Simulation summary

[DFT-HSE06] CaMgSbH (#129), at the lattice parameters of CaMgBiH (remark: without LO-TO splitting): highest optical phonon frequency at Γ = 774 1/cm
[DFT-r2SCAN] B5N3PAs (#44) (remark: without LO-TO splitting): highest optical phonon frequency at Γ = 1039 1/cm
[DFT-r2SCAN] BaNi2Cd (#166) (remark: without LO-TO splitting): highest optical phonon frequency at Γ = 224 1/cm
[DFT-HSE06] Rb2Cu2HfS4 (#21) (remark: without LO-TO splitting): highest optical phonon frequency at Γ = 390 1/cm
[r2SCAN+rVV10] GeNb3C3Sn (#25), under biaxial strain of +1.5% in the (001) plane, other dimensions fixed (remark: without LO-TO splitting): highest optical phonon frequency at Γ = 642 1/cm
[r2SCAN+D3(BJ)] IBrCl2 (#2) (remark: without LO-TO splitting): highest optical phonon frequency at Γ = 307 1/cm
[DFT (LDA)] Ca2HgSi (#225) (remark: without LO-TO splitting): highest optical phonon frequency at Γ = 203 1/cm
[Stillinger-Weber (force field)] Cd4S2SeTe (R3m), +1.5% uniaxial strain along [1-100], other dimensions held (remark: without LO-TO splitting): highest optical phonon frequency at Γ = 357 1/cm
[DFT-PBEsol] Y2Ga2AlN5 (#166) (remark: without LO-TO splitting): highest optical phonon frequency at Γ = 655 1/cm
[DFT-r2SCAN] InGaAsSb (#31) (remark: without LO-TO splitting): highest optical phonon frequency at Γ = 246 1/cm
[DFT-r2SCAN] MgZn3Se2Te2 (#156), P = 8 GPa (remark: without LO-TO splitting): highest optical phonon frequency at Γ = 364 1/cm
[PET-OMat-S (machine-learned potential)] Ga4AlN2As3 (R3m) (remark: without LO-TO splitting): highest optical phonon frequency at Γ = 549 1/cm
[PET-MAD-S 1.6 (machine-learned potential)] Pb5HgSe3Te3 (P3m1) (remark: without LO-TO splitting): highest optical phonon frequency at Γ = 135 1/cm
[DFT-PBEsol] TiCu2Sb (#123) (remark: without LO-TO splitting): highest optical phonon frequency at Γ = 293 1/cm
[DFT-r2SCAN] InGa2AlAs4 (#8) (remark: without LO-TO splitting): highest optical phonon frequency at Γ = 357 1/cm
[MACE-MPA-0+D3(BJ) (machine-learned potential)] MgCd3O4 (#215), ε = +1.5% along [110], all other strain components zero (remark: without LO-TO splitting): highest optical phonon frequency at Γ = 485 1/cm
[rVV10] PtTeCl2 (#11) (remark: without LO-TO splitting): highest optical phonon frequency at Γ = 261 1/cm
[GFN1-xTB (tight binding)] Ga5PAs4 (#119), (001) in-plane biaxial strain of -1.6% (remark: without LO-TO splitting): highest optical phonon frequency at Γ = 323 1/cm
[DFT-PBEsol] Mg2Cd3S4Se (Imm2), +0.75% biaxial strain in the (001) plane (remark: without LO-TO splitting): highest optical phonon frequency at Γ = 359 1/cm
[PET-OMAD-S (machine-learned potential)] Ta2TiC3 (#139) (remark: without LO-TO splitting): highest optical phonon frequency at Γ = 722 1/cm
[DFT-r2SCAN] Ba2HfS2Se2 (#139), (001) in-plane biaxial strain of +2.4% (remark: without LO-TO splitting): highest optical phonon frequency at Γ = 294 1/cm
[rVV10] YAlCl6 (#5) (remark: without LO-TO splitting): highest optical phonon frequency at Γ = 345 1/cm
[DFT-HSE06] Fr2Na3I2Br3 (C2/m) (remark: without LO-TO splitting): highest optical phonon frequency at Γ = 167 1/cm
[PET-MAD-S 1.6+D3(BJ) (machine-learned potential)] RbLi2F3 (I4/mmm) (remark: without LO-TO splitting): highest optical phonon frequency at Γ = 480 1/cm